Task: estimate the r²SCAN+rVV10 result for a neutral Pd vacancy (site 1 of 5) in MnPd14Ag (P4/mmm) (32-atom cell).
Answer: density of electronic states g(E) within roughly 0.4 eV on either side of the Fermi level 1.122 states/eV per atom, spin polarization near EF -16.35 %, net μ_spin per cell 16.48 Bohr magnetons and largest on-site spin moment 4.306 Bohr magnetons

Task: estimate the DFT-LDA result for a Cl-on-S substitution (Cl(S)) (next to 1 Ti) in triclinic Ti2Sn3S6Se4 (P-1) (1/12 substitution).
Answer: density of electronic states g(E) within roughly 0.4 eV on either side of the Fermi level 0.199 states/eV per atom

Q: What does HSEsol give for a neutral vacant Zr site (Va(Zr)) (site 5 of 5) in tetragonal HfZr12Al3 (P4/mmm) (calculated in a cell of 32 atoms)?
A: The density of electronic states g(E) within roughly 0.4 eV on either side of the Fermi level is 0.831 states/eV per atom.

Task: estimate the DFT (PBEsol) result for tetragonal YSc2AlC (P4/mmm) (remark: doubtful: the average over energy may be far from the value at the Fermi level itself, and can even change the other way).
Answer: density of electronic states g(E) within roughly 0.4 eV on either side of the Fermi level 0.455 states/eV per atom

Q: What does PBEsol+SOC give for tetragonal Ir5Rh4Co (P4/mmm)?
A: The density of electronic states g(E) within roughly 0.4 eV on either side of the Fermi level is 1.214 states/eV per atom, the largest on-site spin moment is 1.233 Bohr magnetons and the largest single-atom μ_orb (magnitude) is 0.072 Bohr magnetons.

Task: estimate the rev-vdW-DF2 result for monoclinic TaNbMo2Se8 (Cm).
Answer: density of electronic states g(E) within roughly 0.4 eV on either side of the Fermi level 0.573 states/eV per atom and ΔE_mix vs. C2/m TaMoSe4 and C2/m NbMoSe4 0.083 meV per atom

Task: estimate the DFT-LDA result for Pt substituting for Ta (site 3 of 3) in TaSe2 (P-6m2) (25% Pt).
Answer: density of electronic states g(E) within roughly 0.4 eV on either side of the Fermi level 0.591 states/eV per atom

Q: What does DFT (PBEsol) give for a neutral vacant Al site (Va(Al)) (next to 10 Al, 1 Cu and 1 Mo) in triclinic MoCuAl10 (P-1) (calculated in a cell of 36 atoms)?
A: The density of electronic states g(E) within roughly 0.4 eV on either side of the Fermi level is 0.460 states/eV per atom.

Q: What does DFT-LDA give for Li substituting for Pd in MgPd2Ag (P4/mmm) (1 in 16) (remark: doubtful: the average over energy may be far from the value at the Fermi level itself, and can even change the other way)?
A: The density of electronic states g(E) within roughly 0.4 eV on either side of the Fermi level is 0.323 states/eV per atom.

Task: estimate the mBEEF result for a Co-on-Sn substitution (Co(Sn)) in A15 Ta3Sn (Co doping level: 25%).
Answer: density of electronic states g(E) within roughly 0.4 eV on either side of the Fermi level 1.139 states/eV per atom

Q: What does r2SCAN meta-GGA give for neutral interstitial C (C(i)) in tetragonal HfPt2Ag (P4/mmm) (calculated in a cell of 32 atoms)?
A: The density of electronic states g(E) within roughly 0.4 eV on either side of the Fermi level is 0.267 states/eV per atom.

Task: estimate the DFT-LDA result for tetragonal SrAuIn2Ge (I4mm).
Answer: density of electronic states g(E) within roughly 0.4 eV on either side of the Fermi level 0.290 states/eV per atom

Task: estimate the DFT (PBEsol) result for a Na-on-Ir substitution (Na(Ir)) in D019 WIr3 (1/18 substitution).
Answer: density of electronic states g(E) within roughly 0.4 eV on either side of the Fermi level 0.551 states/eV per atom

Q: What does HSE06+D3(BJ) give for an O-on-Se substitution (O(Se)) in 1T-TiSe2 (1/18 substitution) (remark: doubtful: the average over energy may be far from the value at the Fermi level itself, and can even change the other way)?
A: The density of electronic states g(E) within roughly 0.4 eV on either side of the Fermi level is 0.115 states/eV per atom.

Task: estimate the r²SCAN+SOC result for trigonal BaScP2O8 (P-3m1).
Answer: density of electronic states g(E) within roughly 0.4 eV on either side of the Fermi level 0.671 states/eV per atom

Task: estimate the DFT (PBEsol) result for tetragonal Cu6NbWTe8 (P-4m2).
Answer: density of electronic states g(E) within roughly 0.4 eV on either side of the Fermi level 0.555 states/eV per atom

Task: estimate the HSE06 hybrid DFT result for Ag substituting for Rh (site 1 of 2) in SrRh2 (P63/mmc) (12.5% Ag).
Answer: density of electronic states g(E) within roughly 0.4 eV on either side of the Fermi level 0.606 states/eV per atom

Q: What does r²SCAN+D3(BJ) give for a neutral Sb vacancy (site 1 of 2) in Sb3Se4 (R-3m) (49-atom cell)?
A: The density of electronic states g(E) within roughly 0.4 eV on either side of the Fermi level is 0.299 states/eV per atom.

Task: estimate the MS1 result for orthorhombic ScPd4ZnIn2 (Immm).
Answer: density of electronic states g(E) within roughly 0.4 eV on either side of the Fermi level 0.348 states/eV per atom

Task: estimate the DFT (PBEsol) result for TaNbNiSi2 (Cm).
Answer: density of electronic states g(E) within roughly 0.4 eV on either side of the Fermi level 0.319 states/eV per atom, isotropic shear modulus μ (Hill approximation) 136.7 GPa, modulus of elasticity (Hill average) 340.6 GPa, ΔE_mix vs. Immm Nb2NiSi2 and Immm Ta2NiSi2 -1.849 meV per atom, Poisson's ratio (Voigt–Reuss–Hill average) 0.246 and longitudinal acoustic velocity (polycrystalline average) 6.608 km/s

Q: What does r²SCAN+SOC give for a Sr-on-Y substitution (Sr(Y)) in trigonal Y2ZrRh3 (P-3m1) (1/12 substitution)?
A: The density of electronic states g(E) within roughly 0.4 eV on either side of the Fermi level is 0.549 states/eV per atom.

Q: What does DFT (PBEsol) give for Zr5Co2Ga (I4/mcm)?
A: The density of electronic states g(E) within roughly 0.4 eV on either side of the Fermi level is 1.178 states/eV per atom.

Task: estimate the r2SCAN meta-GGA result for an Y-on-Ba substitution (Y(Ba)) in orthorhombic Ba2CuO3 (Immm) (Y doping level: 25%).
Answer: density of electronic states g(E) within roughly 0.4 eV on either side of the Fermi level 0.252 states/eV per atom

Q: What does DFT-LDA give for monoclinic Ba2ZnAgPb2 (C2/m)?
A: The density of electronic states g(E) within roughly 0.4 eV on either side of the Fermi level is 0.698 states/eV per atom.